## Mo3N2 (#12), temperature: 300
Boltzmann equation in r2SCAN results
average relative linewidth ⟨Γ/ω⟩ at room temperature from the r2SCAN phonon Boltzmann equation: 0.81 %
fraction of the phonon thermal conductivity carried by interband tunneling at room temperature (r2SCAN BTE): 1.53 %

## Sr3CaO4 (Pm-3m)
Boltzmann equation in r2SCAN results
average relative linewidth ⟨Γ/ω⟩ at room temperature from the r2SCAN phonon Boltzmann equation: 20.10 %

## Ag2HgSnTeS3 (#8)
Boltzmann equation in r2SCAN results
average relative linewidth ⟨Γ/ω⟩ at room temperature from the r2SCAN phonon Boltzmann equation: 9.50 %

## gurimite (Ba3V2O8)
Boltzmann equation in r2SCAN results
average relative linewidth ⟨Γ/ω⟩ at room temperature from the r2SCAN phonon Boltzmann equation: 8.30 %